First-principles data

gaseous NbEt5
functional: PBE0-D3(BJ)
shortest Nb-C distance (centre to ligand): 2.171 Å
longest Nb-C distance (centre to ligand): 2.191 Å
intrinsic atomic orbital charge on the central Nb: 1.30 e
Bader charge on the central Nb: 2.04 e